Formula, Space group, Case, Method, Remark, Result
C2Nb2V, -, "thin (001)-oriented layer, ~11 Å thick, indexed on the ordered crystal's axes", r²SCAN, -, work function 3.19 eV
Ni2PtSn4, No. 166, -, PET-OMat-S (machine-learned potential), -, incompressibility 98 GPa
BrSbSr2, No. 166, -, PET-MAD-S 1.6 (machine-learned potential), -, modulus of rigidity (Hill average) 16.98 GPa; E_Hill 41.78 GPa; elastic stiffness constant C11 52.92 GPa; elastic stiffness constant C12 17.11 GPa; elastic stiffness constant C13 13.79 GPa; elastic stiffness constant C33 39.78 GPa
CInTiV, No. 186, "(11-20) slab, 7.6 Å thick layer", r²SCAN, -, nearest-neighbor distance averaged over all atoms 2.198 Å; film thickness t from the outermost nuclear positions 6.310 Å; shortest interatomic contact 1.898 Å
BiRh2Te3, No. 147, -, r²SCAN, -, unit-cell edge length a 7.843 Å; unit-cell parameter c 5.633 Å
F2HTl, No. 140, -, PET-MAD-S 1.6 (machine-learned potential), -, volume per atom 15.2 Å^3/atom
wurtzite magnesium telluride, -, "Sr_Mg, 1 in every 24 substituted", HSE, doubtful: it includes the strain energy of another functional's geometry, substitution energy E_sub -0.93 eV
Ag3CuO2, No. 166, -, HSE, -, calculated largest energy gap near the Fermi level 1.300 eV; calculated electronic gap between occupied and empty levels 1.300 eV